First-principles data

Crystal & Space group & Theory & Density [g/cm³] & Mean NN distance [Å] & Average distance between Nb and its 14 nearest neighbours [Å] & Average distance between Hf and its 14 nearest neighbours [Å] \\
\hline
HfNbSn & Fmm2 & r²SCAN & 10.63 & 2.972 & 3.182 & 3.191 \\